Simulation summary

HfZn gate electrode on a-HfO2 | DFT (r2SCAN) (remark: a learned potential made the glass) | workfunction of the detached gate metal 3.620 eV | work per unit area to separate the interface without relaxation 2.855 J m⁻²
Im-3m W(100) on Pm-3m NbO(100) | r2SCAN+rVV10 | work of separation 4.91 J m⁻² | minimum atom–atom distance between film and substrate 2.24 angstrom | contact potential difference Φ(W) − Φ(NbO) 1.41 eV
cubic LaAlO3(110) on rhombohedral GeSb2Te4(0001) | r2SCAN+rVV10 with HSE06 band edges | valence band lineup (LaAlO3 measured from GeSb2Te4) -2.84 eV
P4/nmm SnO(001) on R-3 La4Ti3O12(10-14) | r2SCAN+rVV10 | work of separation 0.48 J m⁻² | minimum atom–atom distance between film and substrate 2.18 angstrom | interface dipole 0.96 eV
cubic Mg2Sn(111) on a trigonal La2O3(0001) substrate | r2SCAN+rVV10 | work of separation 1.10 J m⁻² | minimum atom–atom distance between film and substrate 2.01 angstrom | interface dipole 0.64 eV
tetragonal AgIn5Se8(001) on monoclinic Sb2AsS2(20-1) | r2SCAN+rVV10 with HSE06 band edges | valence band lineup (AgIn5Se8 measured from Sb2AsS2) -0.85 eV | conduction band lineup (AgIn5Se8 measured from Sb2AsS2) -0.27 eV
Mg0.875Cd0.125S/GaAs heterojunction on GaAs(110) | HSE06 with spin–orbit coupling (remark: this method failed a lab check: barrier for electrons) | conduction band lineup (GaAs measured from Mg0.875Cd0.125S) -0.350 eV
InGaAs2–a-AlBN2 interface | dielectric-dependent PBE0 (remark: a learned potential made the glass; this method failed its lab check) | theoretical insulator band gap 4.652 eV
R3m NiS(10-11) on P63/mmc Na3P(10-10) | r2SCAN+rVV10 with HSE06 band edges (remark: this method failed a lab check: a barrier's change between two metals on one substrate) | Schottky barrier to the conduction band 0.64 eV | Schottky barrier to the valence band 0.52 eV
PbTi0.5Hf0.5O3/LaLu0.5Al0.5O3 heterojunction on PbTi0.5Hf0.5O3(001) | a dielectric-dependent hybrid with spin–orbit coupling (remark: this method failed a lab check: barrier for electrons) | conduction band lineup (LaLu0.5Al0.5O3 measured from PbTi0.5Hf0.5O3) 2.404 eV
chalcopyrite CuAlTe2(110) on tetragonal CuGaTe2(110) | r2SCAN+rVV10 (remark: this method missed its lab check) | conduction band lineup (CuAlTe2 measured from CuGaTe2) 0.73 eV
cubic PrH2(111) on a rhombohedral Ga7Te10(01-12) substrate | r2SCAN+rVV10 (remark: this method failed a lab check: work of separation) | work of separation 1.28 J m⁻²
tetragonal Cu2ZnSnSe4(100) on a cubic ZnSe(100) substrate | r2SCAN+rVV10 | work of separation 1.74 J m⁻² | minimum atom–atom distance between film and substrate 2.36 angstrom | interface dipole -1.26 eV
PtTe contact on BP(001) | DFT (r2SCAN) | specific interface energy γi 0.39 J m⁻²
orthorhombic FeSi2(110) on wurtzite-stannite Cu2MgSiS4(010) | r2SCAN+rVV10 with HSE06 band edges | valence band lineup (FeSi2 measured from Cu2MgSiS4) 1.41 eV | conduction band lineup (FeSi2 measured from Cu2MgSiS4) -0.07 eV
Zr contact on BAs(110) | DFT (r2SCAN) | specific interface energy γi -1.27 J m⁻²
trigonal HfS2(0001) on cubic PbS(111) | r2SCAN+rVV10 with HSE06 band edges | valence band lineup (HfS2 measured from PbS) -1.75 eV
RuGa contact on ZnO(000-1) | DFT (r2SCAN) | specific interface energy γi 1.49 J m⁻²
I4/mmm NbGa3(112) on Fm-3m NdN(100) | r2SCAN+rVV10 | minimum atom–atom distance between film and substrate 2.00 angstrom | interface dipole 1.76 eV
bilayer VOBr2 | r2SCAN+rVV10 | work of separation 0.242 J m⁻² | interlayer sliding stiffness 20.9 GPa/nm | vertical distance between the layers' facing surface atoms 2.814 angstrom
CuZn(110)/C-terminated WC(0001) (tungsten carbide type) interface | r2SCAN+rVV10 | work of separation 4.09 J m⁻² | W_adh (upper limit 2 × metal surface energy) 3.23 J m⁻² | θc 0 deg | interface distance d_int 1.51 angstrom
LaSi contact on AlAs(110) | DFT (r2SCAN) | specific interface energy γi -0.69 J m⁻²
TiN(001)/AlF3(01−12) (rhombohedral trifluoride type) interface | r2SCAN+rVV10 with HSE06 band edges | Schottky barrier to the conduction band 1.12 eV
tetragonal WB(001) on a rhombohedral Bi2Te3(0001) substrate | r2SCAN+rVV10 (remark: this method failed a lab check: work of separation) | work of separation 0.82 J m⁻²